Simulation summary

## aluminum nitride [P6_3mc], ordered Sn-for-Al substitution (1 per 8 Al sites), Al7SnN8 on the wurtzite lattice, uncharged Cm cell, tensile loading in the [0001] direction, other stresses held at zero
r2SCAN results
remark: the cell distorts with no load, and only one orientation of that was followed
total magnetization per 16-atom cell under 0% tensile strain: 0.74 μ_B
total magnetization per 16-atom cell under 1% tensile strain: 0.77 μ_B
total magnetization per 16-atom cell under 2.5% tensile strain: 0.80 μ_B
total magnetization per 16-atom cell under 5% tensile strain: 0.84 μ_B
total magnetization per 16-atom cell under 7.5% tensile strain: 0.88 μ_B
total magnetization per 16-atom cell under 10% tensile strain: 0.90 μ_B

## indium phosphide [F-43m], ordered C-for-In substitution (1 per 8 In sites), charge-neutral In7CP8 cell with R3m symmetry, under [111] uniaxial tensile stress, remaining stresses zero
r2SCAN results
remark: the cell distorts with no load, and only one orientation of that was followed
total magnetization per 16-atom cell under 0% tensile strain: 0.63 μ_B
total magnetization per 16-atom cell under 1% tensile strain: 0.71 μ_B
total magnetization per 16-atom cell under 2.5% tensile strain: 0.74 μ_B
total magnetization per 16-atom cell under 5% tensile strain: 0.77 μ_B
total magnetization per 16-atom cell under 7.5% tensile strain: 0.79 μ_B
total magnetization per 16-atom cell under 10% tensile strain: 0.83 μ_B